Computed values

Crystal & Symmetry & Theory & Result & experiment \\
\hline
Al$_2$SiO$_4$(OH)$_2$ & Pnma, No. 62 & PBE & unit-cell parameter a 9.047 Å; cell parameter along the b axis 8.646 Å; cell length c 4.718 Å & - \\
face-centered cubic Pt & - & r2SCAN, Reuss's bound at 300 K & bulk modulus B 258 GPa & bulk modulus 278.3 GPa (fcc) \\